DFT results

Pb2La4O in I4/mmm, tetragonal, -3.6% [100] uniaxial strain, lateral dimensions fixed
functional: vdW-DF-cx
N(E) within ~0.2 eV of EF: 1.158 states/eV per atom

SnGeTe3 in P-31m, trigonal
functional: LDA+SOC
N(E) within ~0.2 eV of EF: 0.411 states/eV per atom

Ni4PtFe in Cmmm, orthorhombic
functional: OFR2
N(E) within ~0.2 eV of EF: 0.930 states/eV per atom
spin polarization ratio near the Fermi energy: -65.62 %
maximum atom-resolved spin moment: 3.032 μB

HfMnGaC in P-6m2, no spin
functional: vdW-DF-cx+SOC
N(E) within ~0.2 eV of EF: 0.908 states/eV per atom

cubic Ti3Sb
functional: r²SCAN
N(E) within ~0.2 eV of EF: 1.598 states/eV per atom

Ru2HgP in Cmcm, orthorhombic
functional: LAK
N(E) within ~0.2 eV of EF: 0.715 states/eV per atom

Al2Mn3Si in Cmmm, orthorhombic, at the lattice parameters of Mn3Al2Ge
functional: r²SCAN
N(E) within ~0.2 eV of EF: 0.433 states/eV per atom
spin polarization ratio near the Fermi energy: -29.40 %
maximum atom-resolved spin moment: 2.783 μB
μ_orb of the most magnetic element: 0.015 μB

Ga2NiHf6 in P-62m, hexagonal, -1.5% [0001] uniaxial strain, lateral dimensions fixed
functional: DFT-LDA
N(E) within ~0.2 eV of EF: 1.043 states/eV per atom